[DFT-PBEsol] LaIr3Si2 (P6/mmm), in the LaIr3Ge2 lattice: lowest zone-center optical phonon frequency (negative if imaginary) = 48.13 cm-1
[DFT-r2SCAN] Mo4S7Se (P3m1) (remark: doubtful: it includes the strain energy of another functional's geometry): ΔE_f = -0.94 eV/atom